According to GW (G0W0@r2SCAN), AgScSe₂ (#164) has a computed E_gap of 1.73 eV. According to DFT (r2SCAN), La₃Ir₂Ge₄ (#12) has a mean atomic volume of 23.0 Å3/atom. At the DFT (r2SCAN) level, Ca₂Ag₃Zn₄Al (#115) shows a closest Ag–Zn contact distance of 2.56 Å, a closest Zn–Al contact distance of 2.62 Å and a closest Ca–Zn contact distance of 3.17 Å. According to DFT (r2SCAN), EuTeO₄ (#3) has an average Bader volume per Eu atom of 17.0 Å^3, an average Bader volume per Te atom of 10.7 Å^3 and an average Bader volume per O atom of 15.5 Å^3. According to r2SCAN shifted to the HSE06 gap, K₃TaF₈ (#186) has an optical absorption edge at 1 μm⁻¹ (direct transitions only) of 6.41 eV, a computed absorption onset relative to the band gap of 0.52 eV, an optical absorption edge at 10 μm⁻¹ (direct transitions only) of 8.75 eV, a direct absorption coefficient at 589 nm of 0.00 per μm and a theoretical maximum power conversion efficiency of a 0.5 μm thick solar cell from direct absorption of 0.0 %. According to DFT (r2SCAN), Sr₂SiS₄ (#11) has a 3p-projected electron count per Si site in the occupied bands of 2.3, a 3p-projected electron count per S site in the occupied bands of 5.1 and a VBM-referenced center of mass of the occupied S 3p partial DOS of -1.85 eV. According to r2SCAN shifted to the HSE06 gap, IrSbS (#29) has a refractive index along the a axis at 589 nm of 4.16, a refractive index at 589 nm for light polarized along b of 4.18 and a RI at 589 nm (along c) of 4.16. According to DFT (r2SCAN), CaAg₆O₈ (#225) has a volume-normalised absorption cross-section of a small spherical particle in water over 400–700 nm of 16 μm²/μm³ and a volume-normalised absorption cross-section of a small spherical particle in water over 700–1350 nm of 16 μm²/μm³.